Q: What does DFT (PBEsol) give for tetragonal LaPd₂Si₂ (I4/mmm) (at the lattice parameters of LaMn₂Si₂)?
A: The density of states within about 0.2 eV of the Fermi level is 0.698 states/eV per atom.

Q: What does DFT (PBEsol) give for tetragonal SrCaRu₂O₆ (I4̄2m)?
A: The density of states within about 0.2 eV of the Fermi level is 0.541 states/eV per atom, the spin polarisation near the Fermi level is -31.05 % and the largest spin moment on one atom is 1.249 μB.

Q: What does MS2 give for cubic Mo (Im3̄m)?
A: The density of states within about 0.2 eV of the Fermi level is 0.582 states/eV per atom, the mean Fermi velocity is 8.248 10⁵ m/s, the shear modulus (Hill average) is 133.6 GPa, the Young's modulus (Hill average) is 345.5 GPa, the elastic constant C11 is 500.1 GPa and the elastic constant C12 is 167.3 GPa.
In experiments on it, the shear modulus is 120 GPa (bcc), the Young's modulus is 324 GPa (wire), the C11 is 463 GPa (single crystal, 293 K) and the C12 is 172.7 GPa (single crystal).

Task: estimate the DFT (r2SCAN) result for monoclinic CaLaAg₄Ge₄ (C2/m).
Answer: density of states within about 0.2 eV of the Fermi level 0.290 states/eV per atom

Task: estimate the DFT-LDA result for delta-WN (at a pressure of 10 GPa).
Answer: density of states within about 0.2 eV of the Fermi level 0.496 states/eV per atom and mean Fermi velocity 7.283 10⁵ m/s

Task: estimate the r2SCAN+rVV10 result for cubic perovskite LaTiO₃ (biaxially strained by +1.2% in the (001) plane).
Answer: density of states within about 0.2 eV of the Fermi level 0.410 states/eV per atom, energy relative to the unstrained cell 3.313 meV/atom and mean in-plane stress, positive in tension 4.028 GPa

Q: What does DFT (r2SCAN) give for rhombohedral Ca₆MgTl (R3̄m) (biaxially strained by +3% in the (0001) plane)?
A: The density of states within about 0.2 eV of the Fermi level is 0.683 states/eV per atom, the energy relative to the unstrained cell is 9.813 meV/atom and the mean in-plane stress, positive in tension is 1.519 GPa.

Task: estimate the DFT (PBE) result for tetragonal HfZr₂TiN₄ (P4mm).
Answer: density of states within about 0.2 eV of the Fermi level 0.379 states/eV per atom